Computed values

Si, Li–Zn defect pair (Li<sub>i</sub>–Zn<sub>Si</sub>), defect charge -1, point group C3v | PBEsol at r²SCAN's lattice | bond length r(Li–Zn) at the defect centre (64-site cell, one-point Brillouin-zone sampling) 2.340 Å
vapor-phase W(CO)<sub>4</sub>(N<sub>2</sub>) splitting into neutral W(CO)<sub>3</sub>(N<sub>2</sub>) and CO fragments | ωB97M-V//ωB97X-D3(BJ) (remark: not checked against measurements) | BDE at 0 K 1.81 eV
hydroxylated (-111) facet of m-ZrO<sub>2</sub> bearing 2.3 terminal and 2.3 bridging OH groups plus 2.3 adsorbed H<sub>2</sub>O per nm², surface O atom (bonded to H and Zr; accepting 2 H bonds from O; 0.3 Å below the surface's top heavy atom; one of 3 alike) | PBEsol ΔSCF on r²SCAN+rVV10 geometries (remark: its lab check passed, but had no case like this) | O 1s core ionization energy (vacuum-level reference, calibrated using one measured peak) 535.91 eV | O 1s core-level shift with respect to the substrate line 1.25 eV
Al/Ir-terminated IrAl(110) with one Al atom 4.4 Å below the surface replaced by Br | r²SCAN+rVV10 on rescaled rev-vdW-DF2 geometries (remark: the same calculation in rev-vdW-DF2 missed its lab check on pure metals) | substitution energy ΔE<sub>sub</sub> (Br source: HBr gas minus 0.5 H<sub>2</sub>, Al sink: solid Al) 8.01 eV
reaction 4 MoOCl3(g) + 8 HCOOH(g) → Mo(s) + 3 MoCl4(g) + 8 CO2(g) + 4 H2(g) + 4 H2O(g) | ωB97M-V with measured sublimation enthalpies (remark: this method missed its lab check) | 298 K reaction enthalpy -2.52 eV
am-Al<sub>2</sub>O<sub>3</sub> with a surface OH concentration of 7.2 per nm², C atom (bonded to 3 H and Si; C-Si 1.88 Å) of intact adsorbed SiMe2(NMe2)2, θ = 0.90 nm⁻² | PBEsol ΔSCF on r²SCAN+rVV10 geometries (remark: its lab check passed, but had no case like this; one small patch, and a learned potential made the glass; the surface is metastable, as it has a lower form) | BE(C 1s) relative to E<sub>vac</sub> of the surface prior to adsorption (single-line experimental calibration) 290.21 eV
pristine m-HfO<sub>2</sub>(001), ordered monolayer of the carboxylic acid C5H10O2 (R-COOH → RCOO* + H*, R = butyl, H* on a surface anion), Γ = 2.53 molecules nm⁻², 2/cell | rev-vdW-DF2 (remark: this kind of calculation missed its lab check; includes a rearrangement of the surface) | monolayer thickness (top atom of the uncoated surface to top atom of the molecules, excluding H) 4.2 Å
low quartz (SiO<sub>2</sub>), S–Mg defect pair (S<sub>O</sub>–Mg<sub>Si</sub>), net charge -2 e | r2SCAN meta-GGA | average Bader charge of 2 O atoms 2.4 Å from the defect center -1.58 e | Q_O (Bader, single atom at r = 2.6 Å from the defect centre) -1.59 e | Q_Si (Bader, single atom at r = 2.6 Å from the defect centre) 3.08 e | Q_Si (Bader, single atom at r = 3.1 Å from the defect centre) 3.20 e | Q_O (Bader, single atom at r = 3.2 Å from the defect centre) -1.62 e | Q_O (Bader, single atom at r = 3.3 Å from the defect centre) -1.62 e
amorphous MoO<sub>3</sub>, OH coverage 4.1 nm⁻² (native MoOx model), butanal adsorbed, in-plane cell area 1.46 nm² | HSE06-D3(BJ)//r²SCAN+rVV10 (remark: not checked against measurements; one patch of a glass that a learned potential made) | E<sub>ads</sub> of the molecule (negative = bound) -0.93 eV
InGaZnO<sub>4</sub> (P2/m, no. 10), H–Li defect pair (H<sub>i</sub>–Li<sub>Zn</sub>), Ga and Zn ordered in rows, charge +1, spin 1/2, about C1 symmetry, nucleus: Ga with 5 O at 1.85 to 2.11 Å, 1.97 Å from the atom with the most spin | PBEsol on HSE06 geometries (remark: the isotropic part lacks core polarization) | isotropic hyperfine parameter a(⁶⁹Ga) -45.1 MHz | dipolar hyperfine coupling T(⁶⁹Ga) (A∥ = A<sub>iso</sub> + 2T) -0.65 MHz
gas-phase ion-pair formation e⁻ + Si(vinyl)Cl3 → SiCl3⁻ + C2H3⁺ + e⁻ | ωB97M-V//ωB97X-D3(BJ) (remark: not checked against measurements) | reaction threshold energy from thermochemistry at 0 K 9.78 eV
five-coordinate site of ScF<sub>3</sub>(100), reaction Sc(acac)* + 2 F* → Sc vacancy + ScF2(acac)(g) at a top Sc atom (originally bonded to 5 F), 1.62 nm² slab cell | ωB97M-V//r²SCAN+rVV10 (remark: not checked against measurements; the vacancy's form may be peculiar to r2SCAN+rVV10) | etch product desorption energy 5.48 eV
the reaction chain-C6* → CCCCC* + C* on Ni-terminated δ-Ni2Si(100) (axes b < a < c), chain-C6: a chain of bare carbon atoms | harmonic transition-state theory on rev-vdW-DF2 (remark: this method missed its lab check on barriers; the barrier may be too low, as DFT didn't follow the whole path) | 200 °C forward rate constant, log10(k/s⁻¹) -4.1 | 300 °C forward rate constant, log10(k/s⁻¹) -1.2 | 400 °C forward rate constant, log10(k/s⁻¹) 0.9 | log10 of the reverse rate constant in s⁻¹ at 300 °C, per site at unit coverages 7.5
bare Ru(0001), reaction Ru(EtCp)2 → C14H17Ru* + H* (by C-H scission; Ru(EtCp)2 = bis(ethylcyclopentadienyl)ruthenium) at a full inhibitor layer of 1,2-ethanedithiol (bound by ethanedithiol → C2H5S2* + ½ H2; 3.2 per nm²), less one molecule per cell,, 1.57 nm² cell | r²SCAN+rVV10 | C–H distance between the reacting atoms in the transition state 1.49 Å | H–Ru distance between the reacting atoms in the transition state 1.67 Å | C–Ru distance between the reacting atoms in the transition state 2.12 Å
product-side complex on the gas-phase ligand-exchange pathway from NbF5 + AlCl3 to NbClF4 + AlCl2F, total electron spin 0 | ωB97X-D3(BJ) | Nb–F separation for the bond that undergoes scission in the reaction 2.14 Å | Mayer bond order of the Nb–F bond broken in the reaction 0.33 | Al–Cl separation for the bond that undergoes scission in the reaction 4.80 Å | Mayer bond order of the Al–Cl bond broken in the reaction 0.00 | separation of the niobium and chlorine atoms between which the reaction forms a bond 2.24 Å | Mayer bond order of the Nb–Cl bond formed in the reaction 1.21
isolated neutral He–Ar atom pair, most stable electronic state found, E = 0 for the dissociated atoms | scalar-relativistic CCSD(T) (remark: the same calculation in r2SCAN missed its lab check on noble gases' repulsion below 80 eV) | potential energy of interaction with the atoms 1.2 Å apart 10.86 eV | potential energy of interaction with the atoms 1.3 Å apart 7.833 eV | potential energy of interaction with the atoms 1.4 Å apart 5.580 eV | potential energy of interaction with the atoms 1.5 Å apart 3.935 eV | potential energy of interaction with the atoms 1.6 Å apart 2.751 eV | potential energy of interaction with the atoms 1.8 Å apart 1.314 eV
an isolated pair of neutral Nb and Tl atoms, lowest electronic state found, head-on collision, by centre-of-mass energy | scalar-relativistic PBE0 (remark: not checked against measurements; lacks spin-orbit coupling, which matters here) | apsis of the collision at 1 eV 2.173 Å | apsis of the collision at 3 eV 2.051 Å | apsis of the collision at 10 eV 1.821 Å | apsis of the collision at 30 eV 1.552 Å | apsis of the collision at 100 eV 1.246 Å
CsCl-structure RhAl(110) / 7-plane Ti-terminated rock-salt TiN(111) / CsCl-structure RhAl(110), bottom-to-top order, 6:10:6 commensurate interface supercell (surface cells per layer), max. strain 1.7%, layer-to-layer twist of close-packed rows 19°, then 19° | GGA-PBEsol (remark: the same calculation in r2SCAN missed its lab check; an idealized interface) | adhesive work between TiN and the RhAl above it 4.00 J m⁻²
reaction [Fe(H<sub>2</sub>O)<sub>6</sub>]²⁺ + C<sub>5</sub>H<sub>7</sub>O<sub>2</sub>⁻ ⇌ [Fe(C<sub>5</sub>H<sub>7</sub>O<sub>2</sub>)(H<sub>2</sub>O)<sub>4</sub>]⁺ + 2 H<sub>2</sub>O in aqueous solution, ligand, in any protonation state: acetylacetonate | ωB97M-V/SMD//B3LYP-D4 with 12 explicit outer waters (remark: this method missed its lab check; the method's mean absolute error on like measurements is 1.8 log units) | binding constant expressed as log10 K at 25 °C 9.5 | standard molar Gibbs energy of reaction at 25 °C -54.0 kJ/mol
wurtzite GaN containing 25 at.% iron relative to total cations, zero stress, one Ga<sub>36</sub>Fe<sub>12</sub>N<sub>48</sub> special quasirandom structure (SQS) | HSE06 hybrid DFT (remark: not checked against measurements; an electronic state is unsure) | unit-cell edge length a 3.203 Å | c-axis length 5.185 Å
bulk Si (Fd-3m) containing As_Si defects at a site fraction of 1.56% (7.7×10²⁰ cm⁻³), periodically doped with neutral impurities, r2SCAN cell parameters from before doping, excluding SOC | TASK on r²SCAN geometries (remark: not checked against measurements) | electron Fermi energy (E<sub>F</sub> − E<sub>c</sub>) from the unperturbed host band structure at the same carrier concentration 0.247 eV | DOS at the Fermi level in the rigid-band approximation (undoped host, same electron density) 5.8e+21 per eV per cm³
gallium zinc oxide (amorphous, 1 Ga per 1 Zn), O atom (bonded to 2 Ga and 1 Zn; 3.51 Å from the defect) at interstitial H (charge +1; as a hydroxyl; nearest metals Zn at 2.3 Å, Zn at 2.4 Å, Zn at 2.5 Å, Zn at 2.8 Å and Zn at 3.2 Å) | r2SCAN meta-GGA (remark: not checked against measurements; a learned potential made the glass; without the cell's charged background, about 0.2 eV higher per unit of positive charge; with the core hole its sign may differ) | O 1s XPS binding energy shift (initial-state approximation) referenced to the mean of all O sites in the defect-free film -0.15 eV | initial-state contribution to the O 1s binding energy shift, referenced to the same atom with no defect present 0.15 eV
Si(110)/SiO<sub>2</sub> system, Si dangling bond (backed by three Si, a centre of the Pb family) near the interface, 1.0 Å on the Si side of interface 1, E<sub>F</sub> − E<sub>VBM</sub>(Si) = 0, against free H<sub>2</sub> molecules | HISS (remark: one site in one model; not checked against measurements) | defect formation energy at charge +1, measured from the H-passivated configuration of the site 1.08 eV | defect formation energy at charge 0, measured from the H-passivated configuration of the site 1.24 eV | defect formation energy at charge -1, measured from the H-passivated configuration of the site 2.50 eV
Si(OH)<sub>3</sub>-SiH<sub>3</sub> + HO<sub>2</sub>⁻ reaction in water (Si–Si bond oxidation, silicon cluster model), 1 mol L⁻¹ etchant, stepwise oxidation mechanism, no extra explicit waters | PBE0-D3(BJ)/SMD//B3LYP-D4 (remark: this method missed its lab check; with so few waters the separated reactants lie too high, so the etchant seems too reactive) | ΔG‡(25 °C, largest rise from reactants or any earlier minimum) 37.9 kJ/mol | log10 of the reaction rate per bond in 1/s from the Eyring equation at 25 °C with 1 M etchant 6.2
bare TiN(100), N atom (bonded to 2 H and C, and to Ti of the surface) of intact adsorbed BuNH2, coverage 0.86 per nm² | r²SCAN ΔSCF on r²SCAN+rVV10 geometries (remark: not checked against measurements; the hole is probably overscreened in this small cell) | core-level N 1s binding-energy shift (relative to N bonded to 2 H and C in gaseous BuNH2, after adding the adsorbate-free surface's work function) -1.23 eV | final-state (screening) part of the N 1s shift (relative to N bonded to 2 H and C in gaseous BuNH2, after adding the adsorbate-free surface's work function) -2.74 eV
180° domain wall on the (10-10) plane in wurtzite Al<sub>0.667</sub>Mg<sub>0.222</sub>Ta<sub>0.111</sub>N, zigzag inversion domain wall IDB*, one random distribution of the alloying elements, 216 sites in the model | HSE06 on r²SCAN+rVV10 geometries (remark: not checked against measurements; the walls aren't all flat) | domain wall formation energy per unit area 195 mJ/m² | mean ΔE<sub>DW</sub>,mig (flat wall, single step) 310 mJ/m²
an isolated pair of neutral Sr and Bi atoms, lowest electronic state found, relative to the separate atoms | scalar-relativistic ωB97M-V (remark: not checked against measurements) | potential energy of interaction with the atoms 0.35 Å apart 10674.2 eV | potential energy of interaction with the atoms 0.4 Å apart 7368.5 eV | potential energy of interaction with the atoms 0.45 Å apart 5173.4 eV | potential energy of interaction with the atoms 0.5 Å apart 3705.7 eV | potential energy of interaction with the atoms 0.6 Å apart 2047.2 eV | potential energy of interaction with the atoms 0.7 Å apart 1212.5 eV
NbAl<sub>3</sub> (I4/mmm, no. 139), neutral Nb-site vacancy, referenced to elemental Nb | r2SCAN meta-GGA (remark: not checked against measurements) | ΔE<sub>f</sub> 2.80 eV
loss of one F atom from adsorbed SiFN(CH<sub>3</sub>)<sub>2</sub> to the surface, forming SiN(CH<sub>3</sub>)<sub>2</sub>* and F*, on Si-terminated MoSi<sub>2</sub>(112) in the tetragonal phase | rev-vdW-DF2 | Si-F bond length in the transition state (breaking bond) 1.87 Å | rigid-slab imaginary frequency at the first-order saddle point, given as a positive number 151 cm⁻¹ | q<sub>Bader</sub>(ads) at the TS -0.25 e | ΔE<sub>ZPE</sub>‡ for the forward reaction -0.05 eV
gallium zinc oxide (amorphous, 5 Ga per 1 Zn), O atom (bonded to 3 Ga; 3.77 Å from the defect) at interstitial H (charge -1; as H on metal; nearest metals Ga at 1.7 Å, Ga at 2.0 Å, Ga at 2.2 Å, Ga at 2.7 Å and Ga at 2.9 Å) | HSE06 on r²SCAN geometries (remark: such values missed their lab check; a learned potential made the glass; usually not the lowest form at this charge) | C_Q(¹⁷O) 5.48 MHz
reaction Ni(CH3N(CH3)CH2C(CH3)O)(dmap)* → Ni(dmap)* + CH3N(CH3)CH2C(CH3)O* on Ni(111), dmap: 1-dimethylamino-2-propoxide | r²SCAN+rVV10//rev-vdW-DF2 (remark: this method puts whole depositions too far uphill) | ΔE of reaction with adsorbates at infinite separation -0.15 eV
the gas-phase reaction NiCl2 → NiCl + Cl | PBE0-D3(BJ) | Ni-Cl internuclear distance to the outgoing ligand in the undissociated reactant 2.054 Å | Σ(Wiberg-Mayer bond orders) to the leaving ligand 0.73 | relaxed force constant of the breaking bond 266 N/m | Bader charge of the leaving ligand in the reactant -0.53 e | vertical bond dissociation energy, electronic energy only 388 kJ/mol